First-principles data

C2Li2MgO6 (space group R-3) | HSE06 | calculated lowest direct bandgap 7.258 eV
spinel zirconium(IV) nitride | PBEsol | calculated energy band gap 0.50 eV [observed: Zr3N4 (cubic (c-Zr3N4), I-43d): band gap = 1.6 eV]
O2SnZn (space group P4mm) | PBE+D3(BJ) (remark: doubtful) | hole effective mass (harmonic mean over directions) 1.013 m0
Al4CuRu (space group P4/nmm), -1% biaxial strain in the (001) plane | r²SCAN | density of states within about 0.4 eV of the Fermi energy 0.390 states/eV per atom | ΔE vs. the undeformed cell 1.970 meV per atom | average of the two in-plane principal stresses (tension taken as positive) -1.610 GPa